First-principles data

Task: estimate the LAK result for cubic Rh (metallic rhodium) (No. 225) (pressurized to 9 GPa).
Answer: DOS within ~0.2 eV of E_F 1.284 states/eV per atom and average v_F 6.201 10⁵ m/s

Task: estimate the PBEsol result for RbC8 (P6/mmm) (-1% biaxial strain in the (0001) plane).
Answer: DOS within ~0.2 eV of E_F 0.235 states/eV per atom and half-trace of the in-plane stress tensor (compression negative) -6.815 GPa

Q: What does LDA give for tetragonal Au2PbSnTe4 (No. 82) (remark: doubtful)?
A: The DOS within ~0.2 eV of E_F is 0.306 states/eV per atom.

Task: estimate the PBE result for Pd2Si (I4/mmm).
Answer: DOS within ~0.2 eV of E_F 0.425 states/eV per atom, average v_F 7.076 10⁵ m/s, VRH shear modulus G 40.64 GPa, VRH Young's modulus 112.4 GPa, elastic stiffness c11 204.7 GPa and elastic stiffness c12 143.4 GPa

Task: estimate the LDA result for rhombohedral C2HfNb (No. 166).
Answer: DOS within ~0.2 eV of E_F 0.320 states/eV per atom and average v_F 6.310 10⁵ m/s

Q: What does optB88-vdW give for rhombohedral BiGa3Se2Te4 (No. 160) (keeping the BiSb3Se2Te4 lattice)?
A: The DOS within ~0.2 eV of E_F is 0.347 states/eV per atom.

Q: What does LDA give for trigonal CdMnTe2 (No. 164) (-3% axial strain along [0001] at fixed cross-section)?
A: The DOS within ~0.2 eV of E_F is 0.779 states/eV per atom, the average v_F is 3.547 10⁵ m/s, the spin polarization ratio near the Fermi energy is -12.25 %, the highest spin magnetic moment among all atomic sites is 3.613 μB and the σ (uniaxial, tension positive) is -1.790 GPa.

Q: What does PBE give for AsTe (Fm-3m) (+2.4% uniaxial strain along [111]) (remark: doubtful)?
A: The DOS within ~0.2 eV of E_F is 0.577 states/eV per atom, the average v_F is 14.16 10⁵ m/s and the E(ε) − E(0) is 1.313 meV/atom.

Q: What does PBE give for orthorhombic GeSiTi2 (No. 47)?
A: The DOS within ~0.2 eV of E_F is 0.611 states/eV per atom.

Q: What does r2SCAN give for orthorhombic Fe2H2SnTi (No. 38) (remark: doubtful)?
A: The DOS within ~0.2 eV of E_F is 0.392 states/eV per atom, the spin polarization ratio near the Fermi energy is -60.05 % and the highest spin magnetic moment among all atomic sites is 2.067 μB.

Task: estimate the WC result for tetragonal Al7Ga (No. 123) (remark: doubtful).
Answer: DOS within ~0.2 eV of E_F 0.371 states/eV per atom

Q: What does r2SCAN+rVV10 give for Mg2AuAg (Fm-3m) (+3% biaxial strain in the (111) plane)?
A: The DOS within ~0.2 eV of E_F is 0.254 states/eV per atom and the average v_F is 13.26 10⁵ m/s.